Simulation summary

1. Ti2Sn3O10 (#136): r2SCAN bulk modulus 215 GPa
2. CePt2Si2 (#129): r2SCAN volume 17.8 Å³ per atom
3. Hf3Sn (#139), (001) slab: r2SCAN+rVV10 surface energy 1.91 J/m²
4. M-holmium tantalate, (010) slab: band alignment (HSE06, as a correction to r2SCAN) (remark: 4f levels left out) barrier for electrons from cubic SiC by HSE06 1.37 eV, barrier for holes from cubic SiC by HSE06 2.12 eV, limiting barrier from cubic SiC by HSE06 at the most stable face 1.37 eV